formula, system, functional, remark, result
"4-layer WSe2 system with the bottom-to-top layer order AbA, CaC, AbA, BcB", "sites labeled bottom to top, uppercase for anions and lowercase for cations", HSE06 on r2SCAN+rVV10 geometries, not checked against measurements, VB edge position at Γ relative to E_vac on the upper side -5.319 eV; contribution of layer 1 from the bottom to the valence band maximum 7 %; contribution of layer 2 from the bottom to the valence band maximum 32 %; contribution of layer 3 from the bottom to the valence band maximum 45 %; contribution of layer 4 from the bottom to the valence band maximum 16 %; CBM at 0.53 of Γ→K vs. vacuum (top surface) -3.629 eV
5-layer stack of WS2 in AbA BcB CbC BaB AcA stacking, "sites labeled bottom to top, uppercase for anions and lowercase for cations", rev-vdW-DF2, not checked against measurements, VBM relative to the vacuum level above -5.452 eV; E_CBM w.r.t. the vacuum above the top surface -4.400 eV
a bilayer of α-In2Se3 (fourfold side down) in AbBcA BaAcB stacking, "sites lettered from the bottom, anions in capitals", optB86b-vdW, "not checked against measurements; rough, as the gap is nearly or fully closed; a layer's own planes slip at some shifts, so it may keep its form only by symmetry", VBM relative to the vacuum level above -6.443 eV; E_CBM w.r.t. the vacuum above the top surface -6.464 eV
parallel-stacked 4-layer MoS2 with an AbA BcB AbA BcB sequence, "sites labeled bottom to top, uppercase for anions and lowercase for cations", optB86b-vdW, not checked against measurements, VBM relative to the vacuum level above -5.546 eV; E_CBM w.r.t. the vacuum above the top surface -4.523 eV
antiparallel bilayer of PtS2 on H-MoTe2 in AbA CbA stacking, "stacking listed bottom to top, anions in uppercase, layers strained to a common in-plane lattice constant", DFT-LDA, not checked against measurements, VBM relative to the vacuum level above -5.542 eV; E_CBM w.r.t. the vacuum above the top surface -4.746 eV
monolayer SnSe in the SnS structure, "with +4% biaxial strain applied, after relaxing an initially polar structure", HSE06 on r2SCAN+rVV10 geometries, not checked against measurements, valence band maximum relative to the vacuum above (at 0.76 of the way from Γ to X) -5.207 eV; conduction band minimum relative to the vacuum above (at 0.80 of the way from Γ to X) -3.278 eV
bilayer of α-In2Se3-type Ga2Se3 (fourfold side down) on α-In2Se3-type Ga2Se3 (fourfold side up) in AcBbA BaAcB stacking, "sites labeled bottom to top, uppercase for anions and lowercase for cations", rev-vdW-DF2 with spin-orbit coupling, not checked against measurements, "valence band maximum at 0.29 of the way from Γ to M relative to the upper vacuum level -6.160 eV; contribution of layer 1 from the bottom to the valence band maximum 50 %; contribution of layer 2 from the bottom to the valence band maximum 50 %; vacuum-aligned CBM at the Gamma point (top-side vacuum reference) -5.462 eV; layer-resolved CBM weight (layer 1, numbered bottom to top) 50 %; layer-resolved CBM weight (layer 2, numbered bottom to top) 50 %"
monolayer GeSe in the SnS structure, "with +2% strain applied along armchair at constant zigzag lattice parameter, initialized polar and then relaxed", r²SCAN, not checked against measurements, VBM relative to the vacuum level above -5.266 eV; E_CBM w.r.t. the vacuum above the top surface -3.340 eV
single-layer MoS2 encapsulated by one WS2 layer on each side in an AbA CaC AbA sequence, "stacking listed bottom to top, anions in uppercase, layers strained to a common in-plane lattice constant", rev-vdW-DF2 with spin-orbit coupling, not checked against measurements, "VB edge position at Γ relative to E_vac on the upper side -5.529 eV; contribution of layer 1 from the bottom to the valence band maximum 25 %; contribution of layer 2 from the bottom to the valence band maximum 49 %; contribution of layer 3 from the bottom to the valence band maximum 25 %; CBM at 0.53 of Γ→K vs. vacuum (top surface) -4.473 eV; layer-resolved CBM weight (layer 1, numbered bottom to top) 15 %"
a bilayer of WSSe (S-W-Se from the bottom) in AbA BcB stacking, "sites lettered from the bottom, anions in capitals", optB86b-vdW, not checked against measurements, VBM relative to the vacuum level above -4.570 eV; E_CBM w.r.t. the vacuum above the top surface -3.476 eV
a 5-layer stack of BN in Ab Bc Ab Bc Ca stacking, "sites lettered from the bottom, anions in capitals", r2SCAN+rVV10, not checked against measurements, valence band edge E_v(K) relative to the vacuum above the top surface -5.853 eV; contribution of layer 1 from the bottom to the valence band maximum 98 %; contribution of layer 2 from the bottom to the valence band maximum 0.00 %; contribution of layer 3 from the bottom to the valence band maximum 2 %; contribution of layer 4 from the bottom to the valence band maximum 0.00 %; contribution of layer 5 from the bottom to the valence band maximum 0.00 %
"stack of α-In2Se3-type In2S3 (fourfold side up), α-In2Se3-type In2S3 (fourfold side down) and α-In2Se3-type In2S3 (fourfold side down) (bottom to top) in AcBbA BaAcB AbBcA stacking", "sites labeled bottom to top, uppercase for anions and lowercase for cations", rev-vdW-DF2 with spin-orbit coupling, "not checked against measurements; rough, as the gap is nearly or fully closed", "valence band maximum at 0.29 of the way from Γ to M relative to the upper vacuum level -7.187 eV; contribution of layer 1 from the bottom to the valence band maximum 0.00 %; contribution of layer 2 from the bottom to the valence band maximum 0.00 %; contribution of layer 3 from the bottom to the valence band maximum 100 %; CBM at 0.07 of Γ→K vs. vacuum (top surface) -7.219 eV; layer-resolved CBM weight (layer 1, numbered bottom to top) 9 %"
monolayer GeS in the SnS structure, "with +1% biaxial strain applied, after relaxing an initially polar structure", GGA-PBEsol, not checked against measurements, VBM relative to the vacuum level above -4.759 eV; E_CBM w.r.t. the vacuum above the top surface -3.350 eV
monolayer SnTe in the SnS structure, optimized from a polar starting geometry, DFT-LDA, not checked against measurements; it has no polar well, VBM relative to the vacuum level above -4.096 eV; E_CBM w.r.t. the vacuum above the top surface -3.594 eV
bilayer HfSe2 stacked AbC AcB with one layer rotated in plane by 180°, "ε_xx = ε_yy = -2%, atomic planes listed from the bottom, A/B/C for anions and a/b/c for cations", HSE06 on r2SCAN+rVV10 geometries, not checked against measurements, "VB edge position at Γ relative to E_vac on the upper side -5.790 eV; contribution of layer 1 from the bottom to the valence band maximum 78 %; contribution of layer 2 from the bottom to the valence band maximum 22 %; CBM at M vs. vacuum (top surface) -4.882 eV; layer-resolved CBM weight (layer 1, numbered bottom to top) 1 %; layer-resolved CBM weight (layer 2, numbered bottom to top) 99 %"
3-layer stack of WSi2N4 in AbBcBbA CaAbAaC AcCbCcA stacking, "sites labeled bottom to top, uppercase for anions and lowercase for cations", rev-vdW-DF2 with spin-orbit coupling, not checked against measurements, "VB edge position at Γ relative to E_vac on the upper side -5.310 eV; contribution of layer 1 from the bottom to the valence band maximum 3 %; contribution of layer 2 from the bottom to the valence band maximum 59 %; contribution of layer 3 from the bottom to the valence band maximum 38 %; CB edge position (K point) vs. top vacuum level -3.458 eV; layer-resolved CBM weight (layer 1, numbered bottom to top) 100 %"
"2D SnS (monolayer, SnS prototype)", "with +2% strain applied along armchair at constant zigzag lattice parameter, initialized polar and then relaxed", HSE06 on r2SCAN+rVV10 geometries, not checked against measurements, VB edge position at Γ relative to E_vac on the upper side -5.185 eV; CBM at 0.80 of Γ→Y vs. vacuum (top surface) -2.948 eV
bilayer of GaSe-type In2SSe (S-In-In-Se from the bottom) on InSe in AbbA BccB stacking, "stacking listed bottom to top, anions in uppercase, layers strained to a common in-plane lattice constant", rev-vdW-DF2 with spin-orbit coupling, not checked against measurements, "E_VBM relative to the top-surface vacuum level, at k = Γ + 0.15(K − Γ) -5.773 eV; contribution of layer 1 from the bottom to the valence band maximum 60 %; contribution of layer 2 from the bottom to the valence band maximum 40 %; vacuum-aligned CBM at the Gamma point (top-side vacuum reference) -4.819 eV; layer-resolved CBM weight (layer 1, numbered bottom to top) 26 %; layer-resolved CBM weight (layer 2, numbered bottom to top) 74 %"
1L-SnSe2 on polar 1L-CuInP2Se6, "SnSe2(√3×√3)/polar layer(1×1), interlayer twist 30°, polar layer strained to commensurability, its Cu side at the interface, its dipole toward the interface", rev-vdW-DF2, not checked against measurements, VBM relative to the vacuum level above -5.989 eV; E_CBM w.r.t. the vacuum above the top surface -5.395 eV
bilayer of H-WSTe (S-W-Te from the bottom) on WSe2 in AbA BcB stacking, "stacking listed bottom to top, anions in uppercase, layers strained to a common in-plane lattice constant", rev-vdW-DF2, not checked against measurements, VBM relative to the vacuum level above -3.854 eV; E_CBM w.r.t. the vacuum above the top surface -3.264 eV
antiparallel bilayer of WSi2N4 on MoSi2N4 in AbBcBbA BaAcAaB stacking, "stacking listed bottom to top, anions in uppercase, layers strained to a common in-plane lattice constant", optB86b-vdW, not checked against measurements, VBM relative to the vacuum level above -5.315 eV; E_CBM w.r.t. the vacuum above the top surface -3.801 eV
AbA-BcB-AbA-BcB-AbA-BcB-stacked 6-layer MoSe2, "sites labeled bottom to top, uppercase for anions and lowercase for cations", r2SCAN+rVV10, not checked against measurements, VB edge position at Γ relative to E_vac on the upper side -5.238 eV; contribution of layer 1 from the bottom to the valence band maximum 3 %; contribution of layer 2 from the bottom to the valence band maximum 18 %; contribution of layer 3 from the bottom to the valence band maximum 29 %; contribution of layer 4 from the bottom to the valence band maximum 31 %; contribution of layer 5 from the bottom to the valence band maximum 16 %
bilayer SnSe2 stacked AbC AcB with one layer rotated in plane by 180°, "ε_xx = ε_yy = +4%, atomic planes listed from the bottom, A/B/C for anions and a/b/c for cations", rev-vdW-DF2 with spin-orbit coupling, not checked against measurements, "E_VBM relative to the top-surface vacuum level, at k = Γ + 0.41(K − Γ) -6.081 eV; contribution of layer 1 from the bottom to the valence band maximum 51 %; contribution of layer 2 from the bottom to the valence band maximum 49 %; CBM at M vs. vacuum (top surface) -5.647 eV; layer-resolved CBM weight (layer 1, numbered bottom to top) 31 %; layer-resolved CBM weight (layer 2, numbered bottom to top) 69 %"
a bilayer of WSSe (Se-W-S from the bottom) on WSe2 in AbA BaB stacking, "sites lettered from the bottom, anions in capitals, strained to a common lattice", rev-vdW-DF2 with spin-orbit coupling, not checked against measurements, "valence band edge E_v(K) relative to the vacuum above the top surface -5.773 eV; contribution of layer 1 from the bottom to the valence band maximum 98 %; contribution of layer 2 from the bottom to the valence band maximum 2 %; CBM at 0.55 of Γ→K vs. vacuum (top surface) -4.649 eV; layer-resolved CBM weight (layer 1, numbered bottom to top) 77 %; layer-resolved CBM weight (layer 2, numbered bottom to top) 23 %"